Simulation summary

AgNbO3 (R-3) / r²SCAN / ρ_calc 6.12 g/cm³ / formation energy with respect to competing phases 11 meV atom⁻¹ / crystal binding energy relative to isolated atoms 5.65 eV atom⁻¹ [expt.: AgNbO3 (phase not stated): density 6.8 g/cm³ (theoretical (X-ray) density)]
Mn₃PbPd₆ (P4/mmm, No. 123), (001) surface / r²SCAN (remark: on the Pd side of (001), S next to Pd, H to Mn and Pd) / DFT-r2SCAN energy of side-by-side H₂S dissociation products -1.37 eV